Compound & Symmetry & System & Theory & Result \\
\hline
ordered Sn$_{0.25}$Ge$_{0.75}$Se & Pm & - & HSE06@PBE & computed minimum direct band gap 1.306 eV \\
HgZnSeTe & R3m & uniaxial [11$\bar{2}$0] strain of -1% & GGA-PBE & unit cell dimension a 4.404 Å; cell length c 21.48 Å; ρ$_{calc}$ 6.571 g/cm³; mean distance to the closest neighbouring atom 2.583 Å; shortest Te–neighbor distance in the first coordination shell 2.679 Å; longest Te–neighbour distance in the first coordination sphere 2.843 Å \\
Ga$_{6}$P$_{5}$As & P3m1 & -1% (0001) biaxial strain & revPBE & strain-induced change in total energy 2.446 meV per atom; direction-averaged in-plane stress σ$_{ip}$ (positive for tension) -1.816 GPa \\
Pb2RuNbO6 & P4/mbm & - & MACE-MPA-0 (machine-learned potential) & cell volume per atom 13.5 Å³ per atom \\